Calculated properties

low-density amorphous structure of InGaZnO4 at 5.24 grams per cubic centimetre, O atom (bonded to 3 In and 1 Ga at 1.89 to 2.29 Å), pristine, quenched model 6 by LAK on r2SCAN geometries (remark: such values missed their lab check; a learned potential made the glass) → oxygen-17 quadrupolar coupling C_Q 2.12 MHz